| crystal | space group | case | functional | remark | result |
|---|---|---|---|---|---|
| reaction Ti(C6H6)2(g) + NH3(g) → TiN(s) + 2 C6H6(g) + 3/2 H2(g) | - | - | r2SCAN+rVV10//rev-vdW-DF2 | this method missed its lab check, putting depositions too far uphill | ΔE_el for the reaction -2.85 eV; ΔG_rxn (200 °C, each gas at 1 bar) -3.91 eV; ΔG_rxn (300 °C, each gas at 1 bar) -4.07 eV; ΔG_rxn (400 °C, each gas at 1 bar) -4.23 eV |
| tetragonal Al₂Cu | I4/mcm | free-standing (101) slab, 0.75 nm thick,, 12 atomic layers, Al termination top and bottom, bulk-truncated d_12(Al–Cu) = 0.34 Å, ordered N adatoms (4.3 nm⁻²) on the top face only, 300 K, I ∥ [1-1-1], site-projected within atomic spheres | r2SCAN | partly reconstructed from the ideal cut | G_layer/G_total (ballistic, layer 6 from the top, Al) 5.9 %; G_layer/G_total (ballistic, layer 7 from the top, Al) 5.2 %; G_layer/G_total (ballistic, layer 8 from the top, Cu) 13.7 %; G_layer/G_total (ballistic, layer 9 from the top, Al) 5.8 %; G_layer/G_total (ballistic, layer 10 from the top, Al) 5.7 %; G_layer/G_total (ballistic, layer 11 from the top, Cu) 15.8 % |